Simulation summary

With MACE-MPA-0 (machine-learned potential), we obtain for orthorhombic Sn$_{3}$GeO$_{8}$ [No. 25] a total energy with respect to the Immm-ordered phase of 6.038 meV per atom.

Calculations on monoclinic Ta$_{2}$ZrC$_{3}$ [No. 12] with DFT (PBEsol) (remark: doubtful: it includes the strain energy of another functional's geometry) yield a total energy with respect to the Immm-ordered phase of -9.171 meV per atom.

With DFT (PBE), we obtain for orthorhombic Hf$_{3}$SiO$_{8}$ [No. 71] (ordered Imm2 structure) (remark: doubtful: it includes the strain energy of another functional's geometry) a total energy with respect to the Immm-ordered phase of 0.006 meV per atom.

With DFT (r2SCAN), we obtain for orthorhombic SnSi$_{3}$O$_{8}$ [No. 47] a total energy with respect to the Immm-ordered phase of 48.48 meV per atom.

With rigid-ion Morse (force field), we obtain for orthorhombic GeSi$_{3}$O$_{8}$ [No. 47] a total energy with respect to the Immm-ordered phase of 0.824 meV per atom.